Simulation summary

When Al,W-codoped polar orthorhombic ZrO2 (Pca2₁) with 6.25% Al and 3.12% W on the cation sites (unstressed, one Zr29Al2WO64 special quasi-random structure, single-domain, long axis labelled 1, positive 3 along the polarization relative to the fluorite parent phase) is calculated with r2SCAN+rVV10, the clamped-ion piezoelectric constant e33 is 0.57 C/m², the internal-strain part of the piezoelectric constant e33 is -2.86 C/m² and the clamped-ion elastic constant C33 is 439 GPa.
When Y-substituted wurtzite Al0.75Sc0.25N (8.33% cation-site substitution) ((0001) film, -1% biaxial strain, one Al32Sc12Y4N48 SQS, single-domain) is calculated with r2SCAN+rVV10, the clamped-ion piezoelectric constant e33 is -0.56 C/m², the internal-strain part of the piezoelectric constant e33 is 2.68 C/m² and the clamped-ion elastic constant C33 is 377 GPa.
We ran r2SCAN+rVV10 on w-AlN:Y with Y at 16.7% of cation sites, located in every other (0001) cation plane (Al40Y8N48 periodic cell, no epitaxial constraint, relaxed lattice, free of domain walls) and found that its clamped-ion piezoelectric constant e33 is -0.49 C/m², its internal-strain part of the piezoelectric constant e33 is 2.08 C/m² and its clamped-ion elastic constant C33 is 411 GPa.
We ran r2SCAN+rVV10 on Ca/Si co-substituted wurtzite AlN with cation-site fractions of 8.33% Ca and 8.33% Si ((0001) film, -3% biaxial strain, one Al40Ca4Si4N48 SQS, single-domain) and found that its clamped-ion piezoelectric constant e33 is -0.57 C/m², its internal-strain part of the piezoelectric constant e33 is 1.53 C/m² and its clamped-ion elastic constant C33 is 508 GPa.
We ran r2SCAN+rVV10 on Zn/Si co-substituted wurtzite GaN with cation-site fractions of 8.33% Zn and 8.33% Si ((0001) film, -2% biaxial strain, one Ga40Zn4Si4N48 SQS, single-domain) and found that its clamped-ion piezoelectric constant e33 is -0.92 C/m², its internal-strain part of the piezoelectric constant e33 is 1.44 C/m² and its clamped-ion elastic constant C33 is 511 GPa.
When yttrium-doped HfO2 in the polar Pca2_1 phase, Y on 6.25% of cation sites with compensating V_O on 1.56% of O sites (one Hf30Y2O63 quasi-random supercell as a single-domain (001) film, equibiaxial strain of +2%, Voigt axes set with 1 on the long axis and 3 on the polarization vector counted from the fluorite structure) is calculated with r2SCAN+rVV10, the clamped-ion piezoelectric constant e33 is 0.53 C/m², the internal-strain part of the piezoelectric constant e33 is -2.49 C/m² and the clamped-ion elastic constant C33 is 423 GPa.
We ran r2SCAN+rVV10 on polar o-phase HfO2 with Ce on 12.5% of cation sites, the dopants occupying neighbouring cation planes one after another, perpendicular to the Pca2_1 c axis (zero stress, Hf28Ce4O64 supercell, single domain, axis 1 ∥ long axis, axis 3 ∥ P (fluorite reference)) and found that its clamped-ion piezoelectric constant e33 is 0.62 C/m², its internal-strain part of the piezoelectric constant e33 is -2.16 C/m² and its clamped-ion elastic constant C33 is 437 GPa.
We ran r2SCAN+rVV10 on B-substituted wurtzite GaN (4.17% cation-site substitution) ((0001) film, +1% biaxial strain, one Ga46B2N48 SQS, single-domain) and found that its clamped-ion piezoelectric constant e33 is -0.83 C/m², its internal-strain part of the piezoelectric constant e33 is 1.69 C/m² and its clamped-ion elastic constant C33 is 462 GPa.
When Ca/Zr co-substituted wurtzite Al0.75Sc0.25N with cation-site fractions of 8.33% Ca and 8.33% Zr (zero stress, single Al28Sc12Zr4Ca4N48 SQS, monodomain state) is calculated with r2SCAN+rVV10, the clamped-ion piezoelectric constant e33 is -0.50 C/m², the internal-strain part of the piezoelectric constant e33 is 3.13 C/m² and the clamped-ion elastic constant C33 is 344 GPa.
We ran r2SCAN+rVV10 on Pca2_1 Hf0.5Zr0.5O2:(La,Si) with 12.5% La and 6.25% Si on the cation sublattice and 3.12% charge-compensating V_O on the O sublattice (unstressed, one Hf13Zr13La4Si2O62 special quasi-random structure, single-domain, long axis labelled 1, positive 3 along the polarization relative to the fluorite parent phase) (remark: functionals disagree widely) and found that its clamped-ion piezoelectric constant e33 is 0.45 C/m² and its internal-strain part of the piezoelectric constant e33 is -0.35 C/m².
When magnesium-doped Hf0.5Zr0.5O2 in the polar Pca2_1 phase, Mg on 3.12% of cation sites with compensating V_O on 1.56% of O sites (unstressed, one Zr16Hf15MgO63 special quasi-random structure, single-domain, long axis labelled 1, positive 3 along the polarization relative to the fluorite parent phase) is calculated with r2SCAN+rVV10, the clamped-ion piezoelectric constant e33 is 0.60 C/m², the internal-strain part of the piezoelectric constant e33 is -1.94 C/m² and the clamped-ion elastic constant C33 is 433 GPa.
We ran r2SCAN+rVV10 on magnesium-doped ZrO2 in the polar Pca2_1 phase, Mg on 9.38% of cation sites with compensating V_O on 4.69% of O sites (unstressed, one Zr29Mg3O61 special quasi-random structure, single-domain, long axis labelled 1, positive 3 along the polarization relative to the fluorite parent phase) (remark: a more distorted form of the stress-free polar phase is lower; functionals disagree widely) and found that its clamped-ion piezoelectric constant e33 is 0.50 C/m² and its internal-strain part of the piezoelectric constant e33 is -0.93 C/m².
We ran r2SCAN+rVV10 on scandium-doped wurtzite AlN, 33.3% of cation sites, column-ordered along the c direction (Al32Sc16N48 periodic cell, no epitaxial constraint, relaxed lattice, free of domain walls) and found that its clamped-ion piezoelectric constant e33 is -0.49 C/m², its internal-strain part of the piezoelectric constant e33 is 2.90 C/m² and its clamped-ion elastic constant C33 is 367 GPa.
When yttrium-doped ZrO2 in the polar Pca2_1 phase, Y on 12.5% of cation sites with compensating V_O on 3.12% of O sites (one Zr28Y4O62 quasi-random supercell as a single-domain (111) film, equibiaxial strain of +2%, Voigt axes set with 1 on the long axis and 3 on the polarization vector counted from the fluorite structure) is calculated with r2SCAN+rVV10 (remark: the polar phase is strongly distorted; a more distorted form of the stress-free polar phase is lower; functionals disagree widely), the clamped-ion piezoelectric constant e33 is 0.50 C/m² and the internal-strain part of the piezoelectric constant e33 is -0.57 C/m².
We ran r2SCAN+rVV10 on Li/P co-substituted wurtzite AlN with cation-site fractions of 8.33% Li and 8.33% P (zero stress, single Al40Li4P4N48 SQS, monodomain state) and found that its clamped-ion piezoelectric constant e33 is -0.38 C/m², its internal-strain part of the piezoelectric constant e33 is 1.66 C/m² and its clamped-ion elastic constant C33 is 462 GPa.
We ran r2SCAN+rVV10 on polar orthorhombic (Pca21) ZrO2 with Sr on 6.25% of the cation sites and compensating vacancies on 3.12% of the O sites ((001) film at +2% biaxial strain, one quasi-random Zr30Sr2O62 cell, single domain, axis 1 the long one and 3 along the polarization as counted from fluorite) and found that its clamped-ion piezoelectric constant e33 is 0.51 C/m², its internal-strain part of the piezoelectric constant e33 is -2.61 C/m² and its clamped-ion elastic constant C33 is 382 GPa.
We ran r2SCAN+rVV10 on Pca2_1 Hf0.5Zr0.5O2:(Al,Ga) with 6.25% Al and 6.25% Ga on the cation sublattice and 3.12% charge-compensating V_O on the O sublattice (unstressed, one Hf14Zr14Al2Ga2O62 special quasi-random structure, single-domain, long axis labelled 1, positive 3 along the polarization relative to the fluorite parent phase) (remark: the polar phase is strongly distorted) and found that its clamped-ion piezoelectric constant e33 is 0.42 C/m², its internal-strain part of the piezoelectric constant e33 is -1.81 C/m² and its clamped-ion elastic constant C33 is 440 GPa.
We ran r2SCAN+rVV10 on polar orthorhombic (Pca21) Hf0.5Zr0.5O2 with Ti on 6.25% of the cation sites ((001) film at +1% biaxial strain, one quasi-random Hf15Zr15Ti2O64 cell, single domain, axis 1 the long one and 3 along the polarization as counted from fluorite) and found that its clamped-ion piezoelectric constant e33 is 0.63 C/m², its internal-strain part of the piezoelectric constant e33 is -2.82 C/m² and its clamped-ion elastic constant C33 is 433 GPa.
We ran r2SCAN+rVV10 on wurtzite GaN with Ca on 16.7% of the cation sites and Ti on 16.7% of the cation sites ((0001) film at +2% biaxial strain, one quasi-random Ga32Ca8Ti8N48 cell, single domain) and found that its clamped-ion piezoelectric constant e33 is -0.80 C/m², its internal-strain part of the piezoelectric constant e33 is 2.32 C/m² and its clamped-ion elastic constant C33 is 342 GPa.
We ran r2SCAN+rVV10 on Y/F co-substituted polar orthorhombic HfO2, Y at 6.25% of the cation sublattice and F at 3.12% of the anion sublattice (unstressed, one Hf30Y2O62F2 special quasi-random structure, single-domain, long axis labelled 1, positive 3 along the polarization relative to the fluorite parent phase) and found that its clamped-ion piezoelectric constant e33 is 0.58 C/m², its internal-strain part of the piezoelectric constant e33 is -1.95 C/m² and its clamped-ion elastic constant C33 is 441 GPa.
We ran r2SCAN+rVV10 on chromium-doped ZrO2 in the polar Pca2_1 phase, Cr on 6.25% of cation sites with compensating V_O on 1.56% of O sites (unstressed, one Zr30Cr2O63 special quasi-random structure, single-domain, long axis labelled 1, positive 3 along the polarization relative to the fluorite parent phase) and found that its clamped-ion piezoelectric constant e33 is 0.63 C/m², its internal-strain part of the piezoelectric constant e33 is -2.33 C/m² and its clamped-ion elastic constant C33 is 420 GPa.
When Ce-doped polar orthorhombic ZrO2 (Pca2₁) with Ce on 6.25% of cation sites (one Zr30Ce2O64 quasi-random supercell as a single-domain (111) film, equibiaxial strain of +1%, Voigt axes set with 1 on the long axis and 3 on the polarization vector counted from the fluorite structure) is calculated with r2SCAN+rVV10, the clamped-ion piezoelectric constant e33 is 0.65 C/m², the internal-strain part of the piezoelectric constant e33 is -2.27 C/m² and the clamped-ion elastic constant C33 is 408 GPa.
We ran r2SCAN+rVV10 on Li/Ga co-substituted wurtzite ZnO with cation-site fractions of 25% Li and 25% Ga (zero stress, single Zn24Li12Ga12O48 SQS, monodomain state) and found that its clamped-ion piezoelectric constant e33 is -0.51 C/m², its internal-strain part of the piezoelectric constant e33 is 1.82 C/m² and its clamped-ion elastic constant C33 is 312 GPa.
We ran r2SCAN+rVV10 on Sn-doped polar orthorhombic (Pca2_1) Hf0.5Zr0.5O2 with Sn on 6.25% of the cation sites and uncompensated vacancies on 3.12% of the O sites (unstressed, one Hf15Zr15Sn2O62 special quasi-random structure, single-domain, long axis labelled 1, positive 3 along the polarization relative to the fluorite parent phase) and found that its clamped-ion piezoelectric constant e33 is 0.67 C/m², its internal-strain part of the piezoelectric constant e33 is -1.99 C/m² and its clamped-ion elastic constant C33 is 417 GPa.